- Zn4Mg3Se7 (#160): r2SCAN harmonic average of the effective mass of holes over crystal directions 0.447 mₑ
- Cu2InGaO4 (P2/m): vdW-DF-C09 harmonic average of the effective mass of holes over crystal directions 1.164 mₑ